Simulation summary

crystal & space group & case & method & remark & result \\
\hline
Au₃Nb₂ & Fmmm & - & TASK & - & DOS within ~0.4 eV of EF 0.632 states/eV per atom \\
Zr₃S₂ & I4/mmm & - & rVV10 & - & DOS within ~0.4 eV of EF 0.544 states/eV per atom; ω_max(Γ) of the simulation cell 311.3 cm-1 \\
Al₃Ga₂O₈ & C2/m & +2% equibiaxial strain in (010), other strain components zero & TASK & - & DOS within ~0.4 eV of EF 0.415 states/eV per atom \\
Zn₃MgBa₄Ge₄ & I4̄2m & - & PBEsol+SOC & - & DOS within ~0.4 eV of EF 0.220 states/eV per atom \\
Al₂InN₂P & Cm & - & PBEsol & - & DOS within ~0.4 eV of EF 0.082 states/eV per atom \\
Pt3AuZn2 & P4/mmm & - & r2SCAN & - & DOS within ~0.4 eV of EF 0.299 states/eV per atom \\
Zr₂TaSi₃C₆ & P3m1 & - & r2SCAN & doubtful: the average over energy may be far from the value at the Fermi level itself, and can even change the other way & DOS within ~0.4 eV of EF 0.227 states/eV per atom \\
Sn₂NbBa₃O₉ & P3̄m1 & - & r2SCAN & - & DOS within ~0.4 eV of EF 0.282 states/eV per atom \\
In₆N₂P₂SbAs & P1 & - & r2SCAN & - & DOS within ~0.4 eV of EF 0.056 states/eV per atom \\
WMo2Cr & P4mm & - & SCAN+rVV10 & - & DOS within ~0.4 eV of EF 0.554 states/eV per atom \\
Cd3Pt2Au & P4/mmm & - & MS0 & - & DOS within ~0.4 eV of EF 0.272 states/eV per atom \\
VNb₃Se₂ & P4mm & - & rVV10 & - & DOS within ~0.4 eV of EF 0.663 states/eV per atom; ω_max(Γ) of the simulation cell 284.0 cm-1 \\
Pt₄CrV & Pmmm & - & HSE06 & - & DOS within ~0.4 eV of EF 0.551 states/eV per atom; spin polarisation near the Fermi level 31.23 %; largest local magnetic moment (spin contribution) 3.452 μB \\
In₅Si & P2/m & - & r2SCAN & - & DOS within ~0.4 eV of EF 0.464 states/eV per atom; ω_max(Γ) of the simulation cell 211.0 cm-1 \\
PdTeSe₄ & P2/m & - & SCAN & - & DOS within ~0.4 eV of EF 0.381 states/eV per atom \\
SnAuPdAg₃ & P1 & - & PBEsol & - & DOS within ~0.4 eV of EF 0.322 states/eV per atom; shear modulus (VRH average) 26.61 GPa; VRH-averaged elastic modulus E 74.73 GPa; ω_max(Γ) of the simulation cell 168.4 cm-1; VRH Poisson's ratio 0.404; polycrystalline longitudinal elastic wave velocity vl 3.694 km/s \\